DFT results

DFT-HSE06 gives Hg on Si's site in β-Si3N4 in P63/m (charge -3, spin 1/2, about Cs symmetry, nucleus: N with 2 Si at 1.65 Å and 1 Hg at 2.21 Å, 2.21 Å from the atom with the most spin) (remark: this charge is never the stable one) an isotropic hyperfine parameter A_iso of ¹⁴N of 20.2 MHz, a nitrogen-14 anisotropic hyperfine parameter (A∥ − a)/2 of 7.78 MHz, a C_Q(¹⁴N) of -1.42 MHz, a nuclear quadrupole coupling asymmetry η of 0.03, a net unpaired spin inside the atomic Voronoi polyhedron of 0.143 electrons and a s contribution to the site's PAW-sphere spin magnetisation of 0.009 electrons.